## 4H-SiC (P63mc), Cl on C's site next to vanadium (V, which isn't a vacancy) on Si's site, on the quasi-cubic site of C and the quasi-cubic site of Si, net spin 2 μB at charge +2 and 3 μB at charge +1
HSE06 results
remark: the spin is unsure; such values missed their lab check
emission width at 0 K (hole capture at charge +1): 0.46 eV

## polar orthorhombic Hf0.5Zr0.5O2 (space group Pca2_1) with 3.12% of the cations replaced by Al and 1.56% of the anions replaced by H, stress-free, one Zr16Hf15AlO63H SQS, monodomain, 1 = long axis, 3 = polarization direction with fluorite as the nonpolar reference
r2SCAN results
remark: not checked against measurements
piezoelectric constant d33: -2.2 pm/V
piezoelectric constant d31: -3.9 pm/V
piezoelectric constant d32: -2.2 pm/V
piezoelectric constant d15: -3.8 pm/V
piezoelectric constant d24: 7.6 pm/V
piezoelectric constant d33,f of a clamped film (along c): -3.93 pm/V

## monoclinic HfO2 (P21/c, monoclinic), Hf-site vanadium, charge -1, spin 1, about C1 symmetry, nucleus: Hf with 7 O at 2.04 to 2.25 Å, 3.4 Å from the atom with the most spin
DD-PBE0 on HSE06 geometries results
net spin on the atom (in its Voronoi cell): 0.001 electrons

## isolated Ta atom on substrate-free 1H-MoSe2 single layer with two side-by-side through-thickness Se divacancies
r2SCAN+rVV10 results
remark: this method missed its lab check
energy relative to the free atom (at the transition state for passing through): -6.81 eV
energy relative to bulk Ta (at the transition state for passing through): 1.50 eV
energy relative to an adatom on the pristine sheet (at the transition state for passing through): -4.30 eV

## gaseous AlH(NHMe), name: hydrido(methylamido)aluminium
binary-encounter-Bethe (BEB) theory on G0W0 levels//ωB97X-D3(BJ) results
remark: not checked against measurements
electron-impact ionization rate coefficient (Maxwellian electrons, kT = 2 eV): 6.1e-16 m³/s
electron-impact ionization rate coefficient (Maxwellian electrons, kT = 3 eV): 3.7e-15 m³/s
electron-impact ionization rate coefficient (Maxwellian electrons, kT = 5 eV): 1.9e-14 m³/s
electron-impact ionization rate coefficient (Maxwellian electrons, kT = 10 eV): 8.1e-14 m³/s

## aqueous ZrF3-OSi(OH)3, before any attack on the bond shown by the dash
B3LYP-D4/C-PCM results
Zr-O distance (bond to the leaving group): 1.943 Å

## Hf on Ga's site near the interface of amorphous Al2O3 on β-Ga2O3(-201), at a depth of 2.3 Å inside the β-Ga2O3, measured from interface 1
r2SCAN results
remark: one site in one model; shallow levels aren't counted
stable charge across the gap of β-Ga2O3: 1 e

## the aqueous equilibrium [Mn(C2H7NO)(H2O)4]²⁺ + C2H7NO ⇌ [Mn(C2H7NO)2(H2O)2]²⁺ + 2 H2O, ligand, in any protonation state: ethanolamine
PBE0-D3(BJ)/SMD//B3LYP-D4 with no outer waters results
remark: the same calculation in ωB97M-V/SMD missed its lab check; the method's mean absolute error on like measurements is 10.0 log units
log10 of the binding constant at 25 °C: 4.6

## α-Ga2O3 (R-3c) with a 3.12% Ti fraction on the Ga sublattice (1.3×10²¹ cm⁻³), dopants neutral and periodically arranged, cell fixed at undoped r2SCAN, Wyckoff site symmetry 1, no SOC
HSE06 on r2SCAN geometries results
remark: not checked against measurements
calculated band gap of the undoped host: 4.616 eV

## reaction Ru(hfac)2(CO)2* → Ru(hfac)2(CO)* + CO* on Ru(0001) precovered with 5.0 H per nm², 1.59 nm² cell, hfac: hexafluoroacetylacetonate
r2SCAN+rVV10//rev-vdW-DF2 results
remark: the same calculation in rev-vdW-DF2 missed its lab check on clean surfaces' barriers; the search may have missed a lower arrangement of the layer; any barrier to entering the layer is left out
energy of the transition state relative to the gas-phase reactant: -3.78 eV

## F-Si(100)(2×1) with one Si-F bond on each dimer atom, one impact of a neutral 25 eV Ne atom, normal incidence, aim point 0.1 Å from the highest-lying Si, line–atom distances 0.59 Å (F, 1.5 Å above top) and 0.10 Å (Si, at top), 0 K slab
r2SCAN molecular dynamics results
remark: not checked against measurements; one trajectory, not a mean
number of the slab's bonds left broken (between the atoms that remain, after relaxing): 2
number of new bonds in the slab (between the atoms that remain, after relaxing): 2

## hydroxylated rutile SnO2(110), with 4.7 terminal OH and 4.7 bridging OH per nm², ordered monolayer of the aminosilane C22H49NSi (O-H* + R-SiMe2(NMe2) → O-SiMe2R* + HNMe2, R = octadecyl), grafting density 2.33 molecules/nm², 1 per simulation cell
r2SCAN+rVV10 on rev-vdW-DF2 geometries results
remark: this kind of calculation missed its lab check; sensitive to the slab's thickness; such changes were mostly too negative
change in work function on coating (the step in the vacuum level, with no band bending): -0.19 eV